compound & space group & system & functional & remark & result \\
\hline
TiN(111) with a complete O monolayer at the would-be N positions and 1/3 ML of H bound to O & - & surface Ti atom (bonded to 2 O and 3 N, and to O of the adsorbate; 1.1 Å below the adsorbate-free surface's top heavy atom; one of 3 alike) beside reacted butanal (turned into C4H9O2 (with OH from the slab, on Ti)), surface coverage 1.08 nm⁻² & r2SCAN on r2SCAN+rVV10 geometries & an idealized termination; other products may be lower & atoms-in-molecules (AIM) charge on Ti in the ground state 1.94 e; Q$_{Bader}$ of Ti (final state, incl. core-hole charge) 1.56 e; spread of the Ti 2p3/2 initial-state shifts across like atoms (highest minus lowest) 0.13 eV \\
one Ti atom on free-standing graphene with a divacancy whose 4 rim atoms are replaced by N & - & where it lands & r2SCAN+rVV10 & - & net atomic charge of Ti from Bader analysis 1.69 e; shortest Ti-N distance 1.97 Å \\
clean C54 TiSi$_{2}$(001) surface & - & surface Ti atom (bonded to H and 8 Si; 0.1 Å below the adsorbate-free surface's top heavy atom) beside intact adsorbed acetone, surface coverage 0.64 nm⁻² & r2SCAN on r2SCAN+rVV10 geometries & the thin slab distorts; the surface is metastable, as it has a lower form & atoms-in-molecules (AIM) charge on Ti in the ground state 1.22 e; Q$_{Bader}$ of Ti (final state, incl. core-hole charge) 0.81 e \\
Al & Fm-3m & Ti on Al's site at the intrinsic stacking fault on (111) & r2SCAN (VASP) & - & titanium Bader net charge at the nearest site to the fault plane 1.0 e; d$_{min}$(Ti–Al) at the site closest to the fault plane 2.788 Å; off-center displacement of Ti at the site closest to the fault plane 0.09 Å; titanium Bader net charge away from the fault (bulk-like site) 1.0 e; distance from Ti to its nearest Al neighbor in the bulk-like region far from the fault 2.809 Å; distance of the Ti atom from its ideal site in the bulk-like region far from the fault 0.00 Å \\